Calculated properties

r2SCAN meta-GGA gives the H–Ga complex (H_i–Ga_Sb) in zinc-blende gallium(III) antimonide (F-43m, No. 216) (charge -1, Cs but nearly C3v symmetry, atom: the defect's H, with 2 Ga as neighbours) an on-site force constant (stiffest axis, with all other atoms held) of 14.5 eV/Å², an on-site force constant (middle axis, with all other atoms held) of 0.28 eV/Å², an on-site force constant (softest axis, with all other atoms held) of 0.27 eV/Å² and a harmonic zero-point energy with H less that with D of 45 meV.

r2SCAN on HSE06 geometries predicts that Zr on Si's site next to interstitial O in α-quartz SiO2 (P3221) (charge +1, spin 1/2, about C1 symmetry, nucleus: Si with 4 O at 1.59 to 1.71 Å, 2.52 Å from the atom with the most spin) has a net spin on the atom (in its Voronoi cell) of 0.004 electrons.

PBEsol on r2SCAN geometries predicts that substitutional La on the Rh site (La_Rh) in rhodium aluminide (Pm-3m, No. 221) (remark: not checked against measurements; may not be converged with the cell's size) has a solution energy (against bulk La and bulk Rh) of 5.98 eV.

rev-vdW-DF2 gives the cyclopentadienyl(cyclo[CCH2CH2CHCHCH2CH2CH])Ir fragment on Ir(100) (remark: this method missed its lab check; an adsorbate's ring lies on the surface, and has nearly left its metal) a formation energy (against Ir(s), CH4(g) and H2(g)) of 9.85 eV.